Simulation summary

According to PBE0-D3(BJ)//ωB97X-D3(BJ), gaseous Cu(acac)(PMe3) (name: (acetylacetonato)(trimethylphosphine)copper) (remark: not checked against measurements; the double hybrid and the other functionals disagree) has a vertical ionization energy of 6.94 eV and an adiabatic ionization energy of 6.39 eV.
According to RPBE ΔSCF on r²SCAN+rVV10 geometries, a Cl atom (bonded to W; Cl-W 2.30 Å) of intact adsorbed WCl5 on clean CoSi₂(111) surface with Si–Co–Si trilayer termination (adsorbed at a surface density of 0.91 × 10¹⁴ per cm²) (remark: its lab check passed, but had no case like this; may be in another magnetic state; at best metastable, as a reacted form is lower) has a core-level Cl 2p3/2 binding energy (from the Fermi level, calibrated to one measured line) of 197.94 eV.